First-principles data

r²SCAN run on SrNi2Ir (R3m) finished: states at the Fermi level = 0.70 per eV per atom
r2SCAN+rVV10 run on La3RhSe2 (I4/mmm) finished: resistivity times mean free path along worst axis = 29.6 ×10⁻¹⁶ Ω m²